With Boltzmann equation in PET-MAD, on a structure that the potential relaxed and DFT didn't, we obtain for dititanium carbide (Ti2C) in Fd-3m (temperature: 300) (remark: without scattering by electrons; metallic, and in good metals electrons carry most of the heat; the lattice part leaves out scattering by electrons, so may be too high) an average lattice thermal conductivity at room temperature from the Boltzmann transport equation with a machine-learned potential of 28.12 W/m-K, a κL along the highest-κL direction (BTE, MLIP, 300 K) of 28.12 W/m-K, a lattice contribution to the thermal conductivity at room temperature, minimized over direction (Boltzmann equation, ML interatomic potential) of 28.12 W/m-K, a ratio of κL along the most conductive direction to that along the least conductive at room temperature (Boltzmann transport, ML interatomic potential) of 1.00, an isotopically pure mean κL at room temperature (MLIP, BTE) of 29.63 W/m-K and a κ_lat (a axis, 300 K, MLIP-BTE) of 28.12 W/m-K.